Calculated properties

crystal	space group	system	functional	remark	result
MoAlO3	P6_3/mmc	temperature: 300, grain: 20	Boltzmann equation in PET-OMat, on a structure that the potential relaxed and DFT didn't	without scattering by spins	lattice thermal conductivity along b at 300 K by the Boltzmann equation in a learned potential 63.86 W/(m K); lattice thermal conductivity along c at 300 K by the Boltzmann equation in a learned potential 38.76 W/(m K); mean lattice thermal conductivity in grains of 20 nm at 300 K by the Boltzmann equation in a learned potential 12.63 W/(m K)
BeWN2	P63mc	-	HSE06 hybrid DFT	-	theoretical band gap 1.91 eV
SrIn2SnO6	R3	(11-20) surface	r2SCAN meta-GGA	-	surface energy 1.24 J/m²
MgLaSb2	Pbcm	-	r2SCAN meta-GGA	-	spin polarisation of the current, negative for the minority spin 0.00 %; lowest plasma frequency of any direction 0.29 eV; highest plasma frequency in r2SCAN 5.63 eV; resistivity times mean free path 46.0 10⁻¹⁶ Ω m²; resistivity times mean free path, along the best axis 17.9 10⁻¹⁶ Ω m²; root-mean-square Fermi velocity 9.12 10⁵ m/s
Bi14O26Te5Se2	Fmm2	-	Meep, on r2SCAN+rVV10 with the gap of HSE06	-	wire-grid extinction ratio at 248 nm 52.3 dB; wire-grid transmittance at 248 nm 40 %
Ni3BeZn2	P4/mmm	-	r2SCAN meta-GGA	-	magnetic moment 0.00 μB per atom
Mg2LiSbP	P2_1	-	rev-vdW-DF2	-	formation energy -0.54 eV per atom
magnesiochromite (Cr2MgO4)	-	temperature: 300	r2SCAN+U	-	share of the heat-carrying phonons' scattering that is by four-phonon collisions at 300 K by the Boltzmann equation in r2SCAN+U 3.8 %; free path beyond which half of the heat is carried at 300 K by the Boltzmann equation in r2SCAN+U 249.3 nm
VRaO3	P6_3/mmc	-	r2SCAN meta-GGA	-	largest atomic moment 0.86 μB; magnetisation 0.17 T; size of the spin polarisation at Fermi level 100 %; lead of parallel spins over the best other order 33 meV per magnetic atom
MoTaCN	P3m1	-	r2SCAN meta-GGA	-	shear modulus 243 GPa; Young's modulus 594 GPa
LiIn2GaAs2Se2	P-4m2	-	r2SCAN+rVV10	-	bulk modulus 48 GPa
TiLaN2	P4/nmm	-	r2SCAN+rVV10, from the optical spectrum	-	plasma energy of the free electrons 3.69 eV
Li4Au2InSn	I-42d	-	r2SCAN meta-GGA	-	volume 17.0 Å³ per atom
Ta3HfC4	Pm-3m	-	G0W0 from r2SCAN	-	lifetime of electrons at 2 eV by G0W0 10.2 fs; inelastic mean free path of electrons at 2 eV by G0W0 7.6 nm; inelastic mean free path of electrons at 5 eV by G0W0 1.4 nm; lifetime of holes at 2 eV by G0W0 14.7 fs; inelastic mean free path of holes at 2 eV by G0W0 10.6 nm
ordered Cd0.5Zn0.5Te	P-4m2	-	r2SCAN+rVV10	-	density 5.76 g/cm³; energy above competing phases 12 meV/atom; cohesive energy 2.52 eV/atom
WYN3	Pnma	-	HSE06 hybrid DFT	-	theoretical least direct gap 3.20 eV